TaNbWAl9 [Fmm2, No. 42], point defect Cd(Al) (next to 8 Al, 2 Nb, 1 Ta and 1 W), 1/27 substitution by HSEsol => density of states N(E) averaged over approximately EF ± 0.4 eV 0.197 states/eV per atom
Pb4STe2Se [I4/mmm, No. 139] by MACE-MPA-0 (machine-learned potential) => cell volume per atom 32.3 Å³ per atom
CuFe2Ge2 [Pmma, No. 51], point defect Fe(Ge)^0 (6-fold site), simulation box of 30 atoms by PBEsol (remark: doubtful) => mean radial shift ⟨Δr⟩ of the defect's first neighbours (negative if inward) 0.021 Å, maximum host-atom displacement 0.124 Å
Ba2Sr7 [P-3m1, No. 164] by PBEsol => density of states N(E) averaged over approximately EF ± 0.4 eV 1.360 states/eV per atom